Simulation summary

H_i in the interface region of Al2O3 on In-terminated InP(001), 1.7 Å into the InP from interface 2, the lower cation-terminated (001) face of InP against Al2O3, bonded to 1 P at charge +1, bonded to 1 P at charge -1
functional: r2SCAN meta-GGA
remark: one site in one model; its depth differs with its charge; the same calculation in HSE06 missed its lab check
defect effective U parameter centered on charge state 0: -0.12 eV

Si_C near the 4H-SiC(1-100)/SiO2 interface, layer: amorphous SiO2, distance from interface 2: 0.2 Å, bonded atoms: 1 O + 3 Si
functional: HSE06 hybrid DFT
remark: one site in one model; this method missed its lab check
defect effective U parameter centered on charge state -1: 0.35 eV